At the DFT-HSE06 level, Be substituting for B (Be_{B}) in monoclinic BiSnBS₄ in P2₁, no. 4 shows an E(+/−) - E_VBM of 0.50 eV and an E_CBM - E(+/−) of 1.56 eV. According to DFT-HSE06, a defect pair of Ti substituting for Al and Zr substituting for Al (Ti_{Al}–Zr_{Al}) in wurtzite AlN in P6₃mc, no. 186 has an E(2+/+) - E_VBM of 2.82 eV, an E_CBM - E(2+/+) of 2.78 eV, an E(+/0) - E_VBM of 4.09 eV, an E_CBM - E(+/0) of 1.51 eV, an E(0/−) - E_VBM of 4.73 eV and an E_CBM - E(0/−) of 0.87 eV. At the DFT-r2SCAN level, a neutral missing La atom (V_{La}) in hexagonal LaAu₂ intermetallic in P6/mmm, no. 191 (lanthanum chemical potential at its upper limit) shows an E_form of 3.56 eV. According to r2SCAN with HSE06 band edges, F substituting for Se (F_{Se}) in monoclinic Cu₆Zn₃Sn₃Se₄S₈ in Cm, no. 8 (2a site (0.22, 0, 0.42), most favorable growth conditions for the defect) (remark: further charges may be stable) has a ΔH_f (E_F = E_VBM + E_g/2) of 1.11 eV. At the DFT-r2SCAN level, Pt in dilute solid solution in orthorhombic Ti₉Se₂ (titanium selenide) in Pbam, no. 55 (remark: it replaces Ti; with a chemical potential of 0.0 eV for the replaced atom) shows a dissolution energy from the elemental solute of -2.01 eV. At the DFT-HSE06 level, the (211) surface of Li6O(PO4)Br in F-43m (ending in Br (out of O2PBr) over Li, O and 2 Li, from the bulk band edges) shows an ionisation energy of 7.88 eV. According to r2SCAN with HSE06 band edges, Al substituting for Si (Al_{Si}) in β-Ca₂SiO₄ in P2₁/c, no. 14 (at the chemical potential limit most favorable to the defect) has a defect formation energy ΔH_D,q (q = +1, E_F = E_V) of 1.53 eV, a defect formation energy ΔH_D,q (q = 0, E_F = E_V) of 1.45 eV and a defect formation energy ΔH_D,q (q = -1, E_F = E_V) of 2.90 eV. At the DFT-HSE06 level, a defect pair of Al substituting for Ga and Cd substituting for Ga (Al_{Ga}–Cd_{Ga}) in wurtzite GaN in P6₃mc, no. 186 shows a net magnetic moment of the defect with charge 0 of 1 Bohr magnetons and a net magnetic moment of the defect with charge -1 of 0 Bohr magnetons.